Calculated properties

formula; space group; theory; remark; formation energy referenced to the I41/a phases of CaWO₄ and MgWO₄ [meV/atom]
CaMgW2O8; I-4; DFT (PBEsol); doubtful: the cell and its end members may not have kept one structure; 17.77